Rb3KHg2O4 [Amm2] was studied in GGA-PBEsol, where its density equals 5.392 g/cm³, its mean distance to the nearest neighbour equals 2.274 Å, its lattice constant a equals 5.753 Å, its lattice constant b equals 5.760 Å, its lattice constant c equals 14.14 Å and its mean distance from K to its 5 nearest neighbours equals 2.859 Å.
A neutral vacant O site (site 2 of 2) in Ba2O6SnZr [I4/m, No. 87] (30-atom cell, from the pure elements) was studied in MACE-MPA-0 (machine-learned potential), where its defect formation energy equals 4.54 eV.
Within PBE+D3(BJ), HfSnS4 [C2/m] is found to have a density of states within about 0.4 eV of the Fermi level of 0.098 states/eV per atom.
A neutral Te vacancy (site 2 of 6) in Sb2STe2 [P3m1] (45-atom cell) was studied in HSEsol, where its calculated gap between filled and empty levels equals 0.100 eV.
rock-salt PbSe(110) (11.0 Å film) was studied in HSE, where its ionization potential equals 4.72 eV.
IrLaSi3(100) [I4mm, No. 107] (6.4 Å film) was studied in r²SCAN, where its work function equals 4.03 eV.
A nanosheet of GaInSe3 [R3m, No. 160] (2 layers) was studied in DFT-LDA (remark: doubtful), where its density of states within about 0.2 eV of the Fermi level equals 0.072 states/eV per atom.
Within HSE, a film with its surfaces parallel to the (100) planes of ordered Hf0.5Ti0.5O2 (about 8 Å thick, with S for the outermost O) is found to have a calculated band gap of 4.31 eV.
Within r2SCAN+D3(BJ)-ATM, AlAu2Mg(10-10) [P63/mmc, No. 194] (7.6 Å film) (remark: doubtful: it includes the strain energy of another functional's geometry) is found to have a surface energy of 1.59 J/m².
Within GGA-PBEsol, Cd2S2SeZn [I-4m2, No. 119] is found to have an energy of formation of -0.64 eV per atom.
Within DFT-LDA, BGeLiO4(100) [I-4, No. 82] (4.6 Å film) (remark: doubtful: it includes the strain energy of another functional's geometry) is found to have a surface energy of 0.96 J/m².
ScGa2AlN4 [P2/m] was studied in GGA-PBEsol, where its bulk modulus equals 230 GPa.
Within GGA-PBEsol, Fe3Ni2(010) [Fmmm, No. 69] (7.5 Å film) is found to have a work function of 4.82 eV.
The (10-10) surface of Mg3Cd3S3Te2Se [P31m] (6.5 Å film) was studied in GGA-PBE, where its mean distance to the nearest neighbour equals 2.513 Å, its distance between the film's outermost nuclei equals 4.936 Å and its shortest distance between two atoms equals 2.386 Å.
C40 Si2V(0001) [P6222, No. 180] (6.3 Å film) was studied in RPBE, where its net moment equals 0.33 μB per atom.
Within rev-vdW-DF2, Zr substituting for La in LaTiNO2 [I212121] (1 in 6) is found to have a calculated widest gap near the Fermi level of 1.621 eV and a calculated gap between filled and empty levels of 0.000 eV.
Within HSE06@PBE, ordered Sn0.5Ge0.5Se0.5Te0.5(11-20) [R3m, No. 160] (4.2 Å film) is found to have a calculated smallest direct gap of 1.796 eV.
A neutral vacant P site (site 1 of 2) in Al3AsP2 [P3m1, No. 156] (24-atom cell, from the pure elements) was studied in GGA-PBEsol (remark: doubtful: it includes the strain energy of another functional's geometry), where its defect formation energy equals 3.75 eV.
Within GFN1-xTB (tight binding), Ga3AlAs2PSb [Pm] is found to have a bulk modulus of 61 GPa.
Within AM05, MnSe5Zn4(11-20) [R3m, No. 160] (4.1 Å film) is found to have a largest spin moment on one atom of 4.657 μB.
ordered Sc0.8In0.2N(100) [C2/m, No. 12] (18.4 Å film) was studied in HSEsol, where its calculated smallest direct gap equals 1.087 eV.
Hf6S6SeTe5 [P31m, No. 157] was studied in PBE+D3(BJ), where its density equals 7.439 g/cm³, its mean distance to the nearest neighbour equals 2.657 Å, its lattice constant a equals 6.404 Å, its lattice constant c equals 12.45 Å, its mean distance from Se to its 3 nearest neighbours equals 2.637 Å and its mean distance from Te to its 3 nearest neighbours equals 2.850 Å.
Within GGA-PBE, SrPbTiSnO6 [R3m] is found to have an energy of formation of -2.25 eV per atom.
Within r²SCAN, a neutral vacant Al site (site 3 of 4) in Ag2Al9Cu [P4/mmm, No. 123] (24-atom cell, from the pure elements) is found to have a defect formation energy of 0.42 eV.